First-principles data

PbI2, sheet, two layers, parallel, I over a deeper I by SCAN => electron affinity 3.86 eV